DFT results

| Compound | Space group | Case | Functional | Work function [eV] |
|---|---|---|---|---|
| Fe₅Ni₃ (110) surface | Cmmm, no. 65 | Fe termination above Ni | DFT (r2SCAN) | 4.3 |